Calculated properties

r2SCAN+rVV10 run on C16H24CoN2O14S2 [P-1] finished: 2p orbital population per C atom (occupied states) = 2.6, occupied C 2p band centre relative to the VBM = -5.85 eV, 2p orbital population per O atom (occupied states) = 4.7, occupied O 2p band centre relative to the VBM = -5.10 eV, 3p orbital population per S atom (occupied states) = 3.8, occupied S 3p band centre relative to the VBM = -3.62 eV
r2SCAN+rVV10 run on monoclinic PtTe2I [C2/m] finished: 5d orbital population per Pt atom (occupied states) = 8.9, centre of gravity of the occupied Pt 5d states with respect to the Fermi energy = -3.83 eV, 5s orbital population per Te atom (occupied states) = 1.9, centre of gravity of the occupied Te 5s states with respect to the Fermi energy = -11.51 eV, 5p orbital population per Te atom (occupied states) = 3.9, centre of gravity of the occupied Te 5p states with respect to the Fermi energy = -3.52 eV
r2SCAN run on cubic Mn2PdS4 [Fd-3m] finished: 3d orbital population per Mn atom (occupied states) = 5.3, centre of gravity of the occupied Mn 3d states with respect to the Fermi energy = -3.79 eV, 4d orbital population per Pd atom (occupied states) = 9.0, centre of gravity of the occupied Pd 4d states with respect to the Fermi energy = -2.92 eV, 3p orbital population per S atom (occupied states) = 4.6, centre of gravity of the occupied S 3p states with respect to the Fermi energy = -4.16 eV
r2SCAN run on orthorhombic Sc2Sn3 [Fdd2] finished: 3d orbital population per Sc atom (occupied states) = 1.9, centre of gravity of the occupied Sc 3d states with respect to the Fermi energy = -1.79 eV, 5s orbital population per Sn atom (occupied states) = 1.5, centre of gravity of the occupied Sn 5s states with respect to the Fermi energy = -7.41 eV, 5p orbital population per Sn atom (occupied states) = 2.8, centre of gravity of the occupied Sn 5p states with respect to the Fermi energy = -3.06 eV
r2SCAN run on orthorhombic CoPd2 [Pnma] finished: 3d orbital population per Co atom (occupied states) = 7.5, centre of gravity of the occupied Co 3d states with respect to the Fermi energy = -2.81 eV, 4d orbital population per Pd atom (occupied states) = 9.3, centre of gravity of the occupied Pd 4d states with respect to the Fermi energy = -3.01 eV
r2SCAN+rVV10 run on tetragonal Y4Rh3Bi8 [P-4m2] finished: 4d orbital population per Y atom (occupied states) = 2.0, centre of gravity of the occupied Y 4d states with respect to the Fermi energy = -2.45 eV, 4d orbital population per Rh atom (occupied states) = 8.5, centre of gravity of the occupied Rh 4d states with respect to the Fermi energy = -2.55 eV, 6s orbital population per Bi atom (occupied states) = 1.7, centre of gravity of the occupied Bi 6s states with respect to the Fermi energy = -11.13 eV
r2SCAN run on SrPt2 [Fd-3m] finished: 5d orbital population per Pt atom (occupied states) = 9.2, centre of gravity of the occupied Pt 5d states with respect to the Fermi energy = -3.23 eV
r2SCAN run on CuZrVS4 [Imma] finished: 3d orbital population per Cu atom (occupied states) = 9.6, centre of gravity of the occupied Cu 3d states with respect to the Fermi energy = -2.13 eV, 4d orbital population per Zr atom (occupied states) = 2.6, 3d orbital population per V atom (occupied states) = 3.7, centre of gravity of the occupied V 3d states with respect to the Fermi energy = -1.81 eV, 3p orbital population per S atom (occupied states) = 4.7
r2SCAN+U run on trigonal KTlNpCl6 [P-31c] finished: 3p orbital population per K atom (occupied states) = 6.0, occupied K 3p band centre relative to the VBM = -11.64 eV, 6s orbital population per Tl atom (occupied states) = 2.0, occupied Tl 6s band centre relative to the VBM = -2.83 eV, 6p orbital population per Tl atom (occupied states) = 0.6, 6d orbital population per Np atom (occupied states) = 2.1
r2SCAN run on rhombohedral Li3Sc3TiSe8 [R-3m] finished: 3d orbital population per Sc atom (occupied states) = 1.6, 3d orbital population per Ti atom (occupied states) = 2.5, occupied Ti 3d band centre relative to the VBM = -2.66 eV, 4p orbital population per Se atom (occupied states) = 4.8, occupied Se 4p band centre relative to the VBM = -2.41 eV
r2SCAN run on orthorhombic PtZnGa2 [Cmcm] finished: 4p orbital population per Ga atom (occupied states) = 2.3, centre of gravity of the occupied Ga 4p states with respect to the Fermi energy = -4.15 eV
r2SCAN+rVV10 run on trigonal Rb3SrCd2Cl9 [P-3m1] finished: 4p orbital population per Rb atom (occupied states) = 6.0, occupied Rb 4p band centre relative to the VBM = -8.84 eV, 4d orbital population per Cd atom (occupied states) = 10, occupied Cd 4d band centre relative to the VBM = -6.39 eV, 3p orbital population per Cl atom (occupied states) = 5.8, occupied Cl 3p band centre relative to the VBM = -1.07 eV
r2SCAN run on monoclinic CaCoN3 [C2/m] finished: 3d orbital population per Co atom (occupied states) = 7.3, occupied Co 3d band centre relative to the VBM = -2.93 eV, 2p orbital population per N atom (occupied states) = 3.6, occupied N 2p band centre relative to the VBM = -5.57 eV
r2SCAN run on tetragonal MnAuAsO [P4/nmm] finished: 4p orbital population per As atom (occupied states) = 3.7, centre of gravity of the occupied As 4p states with respect to the Fermi energy = -3.37 eV, 2p orbital population per O atom (occupied states) = 5.2, centre of gravity of the occupied O 2p states with respect to the Fermi energy = -5.05 eV
r2SCAN run on tetragonal Au8Al [I4/mmm] finished: 5d orbital population per Au atom (occupied states) = 9.7, centre of gravity of the occupied Au 5d states with respect to the Fermi energy = -4.62 eV, 3p orbital population per Al atom (occupied states) = 2.4, centre of gravity of the occupied Al 3p states with respect to the Fermi energy = -4.71 eV
r2SCAN run on orthorhombic Fe2Ni3Pt3 [Pmmm] finished: 3d orbital population per Fe atom (occupied states) = 6.4, centre of gravity of the occupied Fe 3d states with respect to the Fermi energy = -4.02 eV, 3d orbital population per Ni atom (occupied states) = 8.8, centre of gravity of the occupied Ni 3d states with respect to the Fermi energy = -2.27 eV, 5d orbital population per Pt atom (occupied states) = 9.0, centre of gravity of the occupied Pt 5d states with respect to the Fermi energy = -3.98 eV
r2SCAN run on tetragonal Cs3Re2SF10 [I4/mmm] finished: 2p orbital population per F atom (occupied states) = 5.6, centre of gravity of the occupied F 2p states with respect to the Fermi energy = -5.33 eV
r2SCAN+U run on triclinic Li2GaVO4 [P-1] finished: 2p orbital population per O atom (occupied states) = 5.1, occupied O 2p band centre relative to the VBM = -4.01 eV
r2SCAN run on tetragonal CaBi(AsO4)2 [I-4] finished: 4p orbital population per As atom (occupied states) = 1.2, centre of gravity of the occupied As 4p states with respect to the Fermi energy = -4.88 eV, 2p orbital population per O atom (occupied states) = 5.0, centre of gravity of the occupied O 2p states with respect to the Fermi energy = -2.55 eV
r2SCAN run on La2Zn4Ga3Sn [P-4m2] finished: 4s orbital population per Ga atom (occupied states) = 1.4, centre of gravity of the occupied Ga 4s states with respect to the Fermi energy = -6.47 eV, 4p orbital population per Ga atom (occupied states) = 2.8, centre of gravity of the occupied Ga 4p states with respect to the Fermi energy = -2.66 eV, 5s orbital population per Sn atom (occupied states) = 1.4, centre of gravity of the occupied Sn 5s states with respect to the Fermi energy = -7.76 eV
r2SCAN run on tetragonal La2Cu4ZnSi3 [P-4m2] finished: 3d orbital population per Zn atom (occupied states) = 10, centre of gravity of the occupied Zn 3d states with respect to the Fermi energy = -7.41 eV, 3p orbital population per Si atom (occupied states) = 3.3, centre of gravity of the occupied Si 3p states with respect to the Fermi energy = -2.88 eV
r2SCAN run on Pb4CdF10 [R-3m] finished: 2p orbital population per F atom (occupied states) = 5.6, occupied F 2p band centre relative to the VBM = -2.59 eV
r2SCAN run on Sr3Co4Sn4 [I-43m] finished: 3d orbital population per Co atom (occupied states) = 7.8, centre of gravity of the occupied Co 3d states with respect to the Fermi energy = -2.38 eV, 5s orbital population per Sn atom (occupied states) = 1.6, centre of gravity of the occupied Sn 5s states with respect to the Fermi energy = -7.67 eV, 5p orbital population per Sn atom (occupied states) = 3.5, centre of gravity of the occupied Sn 5p states with respect to the Fermi energy = -2.46 eV
r2SCAN run on tetragonal Ba2AgAu3In4 [P-4m2] finished: 5s orbital population per In atom (occupied states) = 1.5, centre of gravity of the occupied In 5s states with respect to the Fermi energy = -5.39 eV, 5p orbital population per In atom (occupied states) = 2.4, centre of gravity of the occupied In 5p states with respect to the Fermi energy = -2.50 eV
r2SCAN run on orthorhombic YMg4Ag [Pmma] finished: 4d orbital population per Y atom (occupied states) = 2.6, centre of gravity of the occupied Y 4d states with respect to the Fermi energy = -1.18 eV, 4d orbital population per Ag atom (occupied states) = 9.9, centre of gravity of the occupied Ag 4d states with respect to the Fermi energy = -5.63 eV
r2SCAN run on NpCuAs2 [P4/nmm] finished: 6d orbital population per Np atom (occupied states) = 2.4, 5f orbital population per Np atom (occupied states) = 4.2, centre of gravity of the occupied Np 5f states with respect to the Fermi energy = -0.81 eV, 3d orbital population per Cu atom (occupied states) = 9.7, centre of gravity of the occupied Cu 3d states with respect to the Fermi energy = -3.26 eV, 4s orbital population per As atom (occupied states) = 1.5
r2SCAN+rVV10 run on tetragonal La4InSb2 [I-42d] finished: 5p orbital population per In atom (occupied states) = 2.3, centre of gravity of the occupied In 5p states with respect to the Fermi energy = -0.96 eV, 5s orbital population per Sb atom (occupied states) = 1.5, centre of gravity of the occupied Sb 5s states with respect to the Fermi energy = -9.29 eV, 5p orbital population per Sb atom (occupied states) = 3.6, centre of gravity of the occupied Sb 5p states with respect to the Fermi energy = -2.58 eV
r2SCAN run on hexagonal Pr12Re5C15 [P-62m] finished: 5d orbital population per Pr atom (occupied states) = 2.0, centre of gravity of the occupied Pr 5d states with respect to the Fermi energy = -2.93 eV, 5d orbital population per Re atom (occupied states) = 5.6, centre of gravity of the occupied Re 5d states with respect to the Fermi energy = -3.43 eV, 2p orbital population per C atom (occupied states) = 3.2, centre of gravity of the occupied C 2p states with respect to the Fermi energy = -3.65 eV
r2SCAN run on orthorhombic BaSrMg6 [Amm2] finished: 5p orbital population per Ba atom (occupied states) = 6.0, centre of gravity of the occupied Ba 5p states with respect to the Fermi energy = -13.85 eV
r2SCAN run on Co21Al2B6 [Fm-3m] finished: 3d orbital population per Co atom (occupied states) = 7.8, centre of gravity of the occupied Co 3d states with respect to the Fermi energy = -2.50 eV, 3p orbital population per Al atom (occupied states) = 2.5, centre of gravity of the occupied Al 3p states with respect to the Fermi energy = -3.94 eV, 2p orbital population per B atom (occupied states) = 2.8, centre of gravity of the occupied B 2p states with respect to the Fermi energy = -4.66 eV
r2SCAN run on orthorhombic Y2Zn5In [Cmcm] finished: 5p orbital population per In atom (occupied states) = 3.1, centre of gravity of the occupied In 5p states with respect to the Fermi energy = -2.03 eV
r2SCAN+U run on triclinic Mn9(PO4)8 [P-1] finished: 3d orbital population per Mn atom (occupied states) = 5.0, occupied Mn 3d band centre relative to the VBM = -3.95 eV, 3p orbital population per P atom (occupied states) = 1.0, occupied P 3p band centre relative to the VBM = -6.56 eV, 2p orbital population per O atom (occupied states) = 5.0, occupied O 2p band centre relative to the VBM = -4.39 eV